wurtzite aluminium nitride, boron–nitrogen defect pair (B_Al–N_i), charge +1, spin 1, about Cs symmetry, nucleus: N with 1 B at 1.61 Å and 3 Al at 1.90 to 1.96 Å, 2.45 Å from the atom with the most spin, mean of 2 alike | DFT-HSE06 (remark: the ground state is unsure) | smallest-magnitude principal value of the ¹⁴N hyperfine tensor: 3.56 MHz | principal component of A(¹⁴N) with the second-largest magnitude: 3.58 MHz | largest-magnitude principal component of the nitrogen-14 hyperfine interaction: 7.25 MHz | core contribution to A_iso(¹⁴N): -0.97 MHz
α-gallium mononitride, arsenic–magnesium defect pair (AsN–MgGa), charge 0, spin 1/2, about C3v symmetry, nucleus: N with 4 Ga at 1.94 to 1.96 Å, 3.32 Å from the atom with the most spin, mean of 3 alike | DFT-HSE06 | smallest-magnitude principal value of the ¹⁴N hyperfine tensor: 3.61 MHz | principal component of A(¹⁴N) with the second-largest magnitude: 3.67 MHz | largest-magnitude principal component of the nitrogen-14 hyperfine interaction: 10.9 MHz | core contribution to A_iso(¹⁴N): -2.35 MHz